Computed values

We ran DFT (PBEsol) on B3 titanium(IV) carbide (remark: doubtful: it includes the strain energy of another functional's geometry) and found that its total energy with respect to the NaCl-type structure is 779.6 meV per atom.
We ran LDA (VWN) on orthorhombic germanium(II) sulfide (remark: doubtful: it includes the strain energy of another functional's geometry) and found that its total energy with respect to the NaCl-type structure is -18.15 meV per atom.
When AlN (space group P-6m2) is calculated with PET-OMat-S+D3(BJ) (machine-learned potential), the total energy with respect to the NaCl-type structure is 623.5 meV per atom.
When hafnium(III) nitride (HfN) (space group P6$_3$mc) is calculated with PET-OMAD-S (machine-learned potential), the total energy with respect to the NaCl-type structure is 406.6 meV per atom.
When lead monotelluride (PbTe) (space group Pm$\bar{3}$m) is calculated with DFT (PBEsol) (remark: doubtful: it includes the strain energy of another functional's geometry), the total energy with respect to the NaCl-type structure is 193.0 meV per atom.
We ran r²SCAN+D3(BJ) on caesium bromide (CsBr) (space group P6$_3$/mmc) and found that its total energy with respect to the NaCl-type structure is 77.74 meV per atom.
When germanium(II) telluride (GeTe) (space group P6$_3$mc) is calculated with r²SCAN+rVV10, the total energy with respect to the NaCl-type structure is 170.2 meV per atom.
We ran revPBE on anti-NiAs-type niobium(III) nitride (remark: doubtful: it includes the strain energy of another functional's geometry) and found that its total energy with respect to the NaCl-type structure is -156.2 meV per atom.
We ran DFT (PBE) on lithium chloride (LiCl) (space group F$\bar{4}$3m) and found that its total energy with respect to the NaCl-type structure is -19.97 meV per atom.
When VC (space group P63/mmc) (started as NiAs type) is calculated with WC (remark: doubtful: it includes the strain energy of another functional's geometry), the total energy with respect to the NaCl-type structure is 254.5 meV per atom.
We ran DFT (LDA) on GeSe (space group F-43m) (remark: doubtful: it includes the strain energy of another functional's geometry) and found that its total energy with respect to the NaCl-type structure is 360.5 meV per atom.
When cinnabar cadmium(II) telluride (space group P3$_1$21) is calculated with r²SCAN+rVV10 (remark: doubtful: it includes the strain energy of another functional's geometry), the total energy with respect to the NaCl-type structure is -49.94 meV per atom.
We ran DFT (r2SCAN) on caesium chloride (CsCl) (space group F$\bar{4}$3m) (remark: doubtful: it includes the strain energy of another functional's geometry) and found that its total energy with respect to the NaCl-type structure is 126.6 meV per atom.
When h-magnesium monoxide is calculated with SCAN (remark: doubtful: it includes the strain energy of another functional's geometry), the total energy with respect to the NaCl-type structure is 61.63 meV per atom.
We ran AM05 on silver monochloride (AgCl) (space group P6$_3$mc) (remark: doubtful: it includes the strain energy of another functional's geometry) and found that its total energy with respect to the NaCl-type structure is -28.66 meV per atom.
When GeSb (space group F-43m) is calculated with LDA (VWN) (remark: doubtful: it includes the strain energy of another functional's geometry), the total energy with respect to the NaCl-type structure is 252.7 meV per atom.